First-principles data

orthorhombic CdZn2Se2Te (space group Cmc21) by r²SCAN (remark: without LO-TO splitting) → top zone-centre optical mode 211 cm⁻¹
tetragonal Nb2TaIr intermetallic (space group P42/mmc) by PET-MAD-S 1.6 (machine-learned potential) (remark: without LO-TO splitting) → top zone-centre optical mode 272 cm⁻¹
trigonal Ti3Al3Si2C4 (space group P-3m1) by PET-OMat-S (machine-learned potential) (remark: without LO-TO splitting) → top zone-centre optical mode 698 cm⁻¹
orthorhombic ScInSb2Te6 (space group Imm2) by r²SCAN (remark: without LO-TO splitting) → top zone-centre optical mode 214 cm⁻¹
monoclinic Ga4N3P (space group Pm), in the unit cell of Al4N3P by r²SCAN (remark: without LO-TO splitting) → top zone-centre optical mode 691 cm⁻¹
CsCl-type RhIn (space group Pm-3m), (110) biaxial strain, ε_∥ = +1.6%, ε_⊥ = 0 by r²SCAN (remark: without LO-TO splitting) → top zone-centre optical mode 168 cm⁻¹
trigonal Hf3Se4Te2 (space group P-3m1) by rVV10 (remark: without LO-TO splitting) → top zone-centre optical mode 208 cm⁻¹
tetragonal Pt8Pd intermetallic (space group I4/mmm) by EAM (force field) (remark: without LO-TO splitting) → top zone-centre optical mode 170 cm⁻¹
tetragonal TaMo4 intermetallic (space group I4/m), under biaxial strain of +1.2% in the (001) plane by EAM (force field) (remark: without LO-TO splitting) → top zone-centre optical mode 245 cm⁻¹
monoclinic LaPdGa intermetallic (space group C2/m) by SevenNet-l3i5 (machine-learned potential) (remark: without LO-TO splitting) → top zone-centre optical mode 186 cm⁻¹
rhombohedral InGaPAs (space group R3m), under biaxial strain of -4.5% in the (0001) plane by HSE06 (remark: without LO-TO splitting) → top zone-centre optical mode 380 cm⁻¹
trigonal ZrMo3Se2Te6 (space group P3m1) by r²SCAN+rVV10 (remark: without LO-TO splitting) → top zone-centre optical mode 305 cm⁻¹
MoOBr2I2 (space group C2/m) by vdW-DF-cx (remark: without LO-TO splitting) → top zone-centre optical mode 535 cm⁻¹
orthorhombic BaPtAu4 intermetallic (space group Cmmm), at p = 2 GPa by r²SCAN (remark: without LO-TO splitting) → top zone-centre optical mode 180 cm⁻¹
RhGa (space group Pm-3m), on the lattice of CoGa by HISS (remark: without LO-TO splitting) → top zone-centre optical mode 294 cm⁻¹
rhombohedral strontium palladium chloride SrPdCl6 (space group R-3m) by r²SCAN (remark: without LO-TO splitting) → top zone-centre optical mode 321 cm⁻¹
cubic CuAt (space group F-43m) by GGA-PBEsol (remark: without LO-TO splitting) → top zone-centre optical mode 129 cm⁻¹
HfTi3Mo2Pt2 (space group I4mm), +1.2% biaxial strain in the (110) plane by r²SCAN (remark: without LO-TO splitting) → top zone-centre optical mode 289 cm⁻¹
rhombohedral PbCdSTe (space group R3m) by GGA-PBEsol (remark: without LO-TO splitting) → top zone-centre optical mode 227 cm⁻¹
rhombohedral hafnium molybdenum tungsten carbide HfMoWC2 (space group R3m) by SevenNet-0 (machine-learned potential) (remark: without LO-TO splitting) → top zone-centre optical mode 582 cm⁻¹
monoclinic rubidium lanthanum bismuth sulfide Rb2LaBiS4 (space group P2/m) by r²SCAN (remark: without LO-TO splitting) → top zone-centre optical mode 257 cm⁻¹
trigonal CsNaAsH (space group P3m1) by GGA-PBEsol (remark: without LO-TO splitting) → top zone-centre optical mode 1932 cm⁻¹
orthorhombic Y2HfTi3Ir4 intermetallic (space group C222), +1.6% [100] uniaxial strain, lateral dimensions fixed by GGA-PBEsol (remark: without LO-TO splitting) → top zone-centre optical mode 317 cm⁻¹
trigonal rubidium potassium sodium antimonide RbK3Na2Sb2 (space group P3m1) by LC-ωPBE (remark: without LO-TO splitting) → top zone-centre optical mode 157 cm⁻¹